Calculated properties

K<sub>2</sub>Al<sub>2</sub>Se<sub>3</sub>S in Pm (on the lattice of Rb2Al2Se3S) was studied in TPSSh, where its theoretical energy gap equals 3.69 eV. In<sub>2</sub>Ga<sub>3</sub>As<sub>3</sub>Sb<sub>2</sub> in R3m (+0.75% uniaxial strain along [0001]) was studied in HSE06, where its theoretical energy gap equals 0.00 eV. ordered Ga<sub>0.4</sub>Al<sub>0.6</sub>P in Cm (-0.75% uniaxial strain along [100]) was studied in rSCAN, where its theoretical energy gap equals 1.86 eV. intermetallic FeCo<sub>4</sub>Mn<sub>8</sub> in C2/m (at 8 GPa) was studied in HISS, where its theoretical energy gap equals 0.00 eV.